Computed values

(001) YSc2PbN surface [#123] | r2SCAN | surface energy per unit area 0.85 J/m2
CaCu3Al2 [#191] | r2SCAN | formation energy per atom -0.29 eV atom⁻¹